HSE03 predicts that a neutral vacant titanium site (VTi) (7-fold site) in Ti4Ir2Co (R-3m) (simulation box of 28 atoms) has a near-Fermi-level density of states (DOS, window half-width ≈ 0.4 eV) of 0.561 states/eV per atom, a degree of spin polarisation around EF of 15.15 % and a largest local spin magnetic moment μ_spin of 1.839 μ_B. HSE06 predicts that Mg2Pd9Au (P4/mmm) has a near-Fermi-level density of states (DOS, window half-width ≈ 0.4 eV) of 0.644 states/eV per atom.